DFT results

PET-OMat-S (machine-learned potential) gives tetragonal ordered Ba$_{0.5}$Sr$_{0.5}$TiO$_3$ in No. 123 (+3% axial strain in the [001] direction) a volume of 12.9 Å³ per atom.

DFT-PBE gives MnTiO3 in R3c (remark: not the ground state) a magnetic moment of 1.00 μB per atom.